At the r2SCAN+rVV10 level, the etch step (*O)3Si(CH3) + HF(g) + NH3(g) → (*O)3SiF + CH4(g) + NH3(g) (HF replacing CH3, with NH3 as the proton's relay) on α-cristobalite SiO2(101) with 4.9 Si-CH3 per nm² (1.63 nm² cell) (remark: this method missed its lab check on barriers) shows an activation barrier (from the adsorbed state) of 1.53 eV, a transition-state energy (relative to the separated reactants) of 0.51 eV and a reverse barrier (from the adsorbed products) of 2.59 eV.

At the RPBE//r2SCAN+rVV10 level, the reaction Ge-H* + MgCp2 → Ge-Mg(C5H5)* + CpH (ligand exchange on a hydrogen-ended surface) on Ge(100)-(2×1), with one H on each dimer atom (1.28 nm² cell) (remark: not checked against measurements) shows an activation barrier (from the adsorbed state) of 1.22 eV, a transition-state energy (relative to the separated reactants) of 1.60 eV, a reverse barrier (from the adsorbed products) of 0.84 eV and an overall barrier (largest rise from any state to a later one, desorption included) of 1.60 eV.

At the r2SCAN+rVV10 level, the ligand transfer F* + SiF2Cl2 → Cl* + SiF3Cl, which hands Cl to a top Li atom (originally bonded to 5 F) on (100) LiF surface (1.18 nm² surface cell) (remark: this method missed its lab check on barriers; a lower path may exist) shows an activation barrier (from the adsorbed state) of 0.76 eV, a transition-state energy (relative to the separated reactants) of 0.32 eV, a reverse barrier (from the adsorbed products) of 0.92 eV and an overall barrier (largest rise from any state to a later one, desorption included) of 0.76 eV.

At the RPBE//r2SCAN+rVV10 level, the reaction O-H* + Sn(iPr)(NMe2)3 → O-Sn(iPr)(NMe2)2* + HNMe2 (first ligand exchange) on a-InGaZnO4 surface with an areal OH density of 6.9 × 10¹⁴ cm⁻² (1.16 nm² supercell) (remark: r2SCAN+rVV10 missed its lab check on barriers; a barrierless path may exist; one patch of a glass that a learned potential made) shows an activation barrier (from the adsorbed state) of 0.28 eV, a transition-state energy (relative to the separated reactants) of 1.05 eV, a reverse barrier (from the adsorbed products) of 0.67 eV and an overall barrier (largest rise from any state to a later one, desorption included) of 1.05 eV.

At the r2SCAN+rVV10 level, the reaction N-AlH2(NEtMe2)* + NH3 → N-AlH(NH2)(NEtMe2)* + H2 (co-reactant's ligand exchange; following N-H* + AlH3(NEtMe2) → N-AlH2(NEtMe2)* + H2; the grafted Al is bonded to one N and two NH2 of the surface) on (NH2 + H)/AlN(10-10) at a coverage of one NH2 on each surface Al and one H on each surface N (0.93 nm² supercell) (remark: this method missed its lab check on barriers; a ligand had already left the adsorbed group, unlike in the equation; the reference surface relaxed to a lower form; the starting fragment isn't quite the equation's) shows an activation barrier (from the adsorbed state) of 0.67 eV, a transition-state energy (relative to the separated reactants) of 0.25 eV, a reverse barrier (from the adsorbed products) of 1.04 eV and an overall barrier (largest rise from any state to a later one, desorption included) of 0.67 eV.

According to ωB97M-V//r2SCAN+rVV10, the reaction Al(CH3)3(g) → Al(CH3)2* + CH3* (dissociative adsorption; Al(CH3)2 goes to the N atom and CH3 to the Ga atom) at two top atoms that face each other across a trough (bare Ga and bare N) on unpassivated clean GaN(10-10) surface (1.32 nm² surface cell) (remark: r2SCAN+rVV10 missed its lab check on barriers) has an activation barrier (from the adsorbed state) of 0.15 eV, a transition-state energy (relative to the separated reactants) of -2.08 eV and a reverse barrier of 0.43 eV.

According to ωB97M-V//r2SCAN+rVV10 with a CCSD(T) cluster correction, the reaction SnH4(g) + H* → SnH3* + H2(g) (exchange with a surface group; the molecule's Sn atom gives one of its own H atoms to the leaving group, and takes the surface's) at a surface Si atom at a step's edge on H-covered Si(001)-2×1 with unrebonded SB steps (4.73 nm² surface cell) (remark: not checked against measurements) has an activation barrier (from the adsorbed state) of 2.12 eV, a transition-state energy (relative to the separated reactants) of 1.82 eV, a reverse barrier (from the adsorbed products) of 2.27 eV and an overall barrier (largest rise from any state to a later one, desorption included) of 2.12 eV.

According to RPBE//r2SCAN+rVV10, the ligand transfer F* + B(CH3)3 → CH3* + BF(CH3)2, which hands CH3 to a top Mg atom (originally bonded to 5 F) on (110) MgF2 surface (1.58 nm² surface cell) (remark: r2SCAN+rVV10 missed its lab check on barriers; a lower path may exist) has an activation barrier (from the adsorbed state) of 2.19 eV, a transition-state energy (relative to the separated reactants) of 2.41 eV and a reverse barrier (from the adsorbed products) of 0.26 eV.

According to HSE06-D3(BJ)//r2SCAN+rVV10, the etch step CH2F2(g) → CH2F (on 1 As) + F (on 1 Ga) (CH2F2 breaking its C-F bond) on bare In0.5Ga0.5As(110) (1.46 nm² cell) (remark: not checked against measurements; the alloy is an ordered stand-in) has an activation barrier (from the adsorbed state) of 1.02 eV, a transition-state energy (relative to the separated reactants) of 0.67 eV, a reverse barrier of 1.59 eV and an overall barrier (largest rise from any state to a later one) of 1.02 eV.

According to r2SCAN+rVV10, the reaction Si-OH + CH3OH → Si-OCH3 + H2O of one molecule with one Si-OH bond in amorphous SiO2 with one OH group to six Si (modelled as Si36O75H6) (at one 1.61 Å bond picked for a low transition state, with the attacked Si bonded to 4 O, and the leaving O to 1 H and 1 Si at an angle of 121° to the bond) (remark: barely checked against measurements; the glass is a bond-switching model; probably about 0.2 eV too low, to judge by coupled cluster on molecules; the highest of 2 saddles) has an activation barrier (from the molecule's lowest state beside the bond) of 1.19 eV.

At the RPBE//r2SCAN+rVV10 level, the reaction AlMe2* → AlMe* + Me* (further dissociation; following AlMe3 → AlMe2* + Me*; the grafted Al is bonded to one N of the surface) on pristine TiN(100) surface (1.16 nm² surface cell) (remark: not checked against measurements; its electronic state is in doubt; the saddle may be that of another motion) shows an activation barrier of 1.34 eV and a reverse barrier of 0.35 eV.

At the rev-vdW-DF2 on r2SCAN+rVV10 geometries level, the reaction Si-O + NH3 → Si-NH2 + H-O of one molecule with one Si-O bond in a-Hf2Si2O5N2 (mean from a sample of 3 typical bonds) (remark: barely checked against measurements; a learned potential made the glass; probably about 0.2 eV too low, to judge by coupled cluster on molecules; the search is unsure in glasses with a metal; a higher saddle may lie on the way; includes the molecule's move from another atom, where it may react more easily; at some sites a higher saddle may lie on the way) shows an activation barrier (from the molecule's lowest state beside the bond) of 1.90 eV.

At the r2SCAN+rVV10 level, the reaction N-SiH(NH2)(NMe2)* + NH3 → N-SiH(NH2)2* + HNMe2 (co-reactant's ligand exchange; following N-H* + SiH(NMe2)3 → N-SiH(NMe2)2* + HNMe2 and then N-SiH(NMe2)2* + NH3 → N-SiH(NH2)(NMe2)* + HNMe2; the grafted Si is bonded to one NH of the surface) on (0001)-oriented beta-Si3N4 with surface concentrations of 6.0 NH2/nm2 and 6.0 NH/nm2 (1.50 nm² supercell) (remark: this method missed its lab check on barriers) shows an activation barrier (from the adsorbed state) of 1.35 eV, a transition-state energy (relative to the separated reactants) of 0.99 eV and a reverse barrier (from the adsorbed products) of 1.25 eV.

At the HSE06-D3(BJ)//r2SCAN+rVV10 level, the ligand transfer F* + CCl4 → Cl* + CFCl3, which hands Cl to a top Zn atom (originally bonded to 5 F) on (110) ZnF2 surface (1.65 nm² surface cell) (remark: r2SCAN+rVV10 missed its lab check on barriers; the saddle may be that of another motion) shows an activation barrier (from the adsorbed state) of 1.17 eV, a transition-state energy (relative to the separated reactants) of 0.50 eV, a reverse barrier (from the adsorbed products) of 1.60 eV and an overall barrier (largest rise from any state to a later one, desorption included) of 1.17 eV.

According to HSE06-D3(BJ)//r2SCAN+rVV10, the reaction SiH3CH3(g) → SiH2CH3* + H* (dissociative adsorption; SiH2CH3 goes to the C atom and H to the Si atom) at two bonded surface atoms (bare Si and bare C) on 4H-SiC(11-20) passivated with hydrogen except at the sites involved (1.07 nm² supercell) (remark: r2SCAN+rVV10 missed its lab check on barriers) has an activation barrier (from the adsorbed state) of 0.20 eV, a transition-state energy (relative to the separated reactants) of -0.53 eV, a reverse barrier of 2.45 eV and an overall barrier (largest rise from any state to a later one) of 0.20 eV.

At the rev-vdW-DF2//r2SCAN+rVV10 level, the reaction PH3(g) → PH2* + H* (dissociative adsorption) at two bonded surface atoms (bare C and bare C) on otherwise H-passivated C(110) diamond surface (1.07 nm² surface cell) (remark: r2SCAN+rVV10 missed its lab check on barriers) shows an activation barrier (from the adsorbed state) of 0.30 eV, a transition-state energy (relative to the separated reactants) of 0.05 eV, a reverse barrier of 2.32 eV and an overall barrier (largest rise from any state to a later one) of 0.30 eV.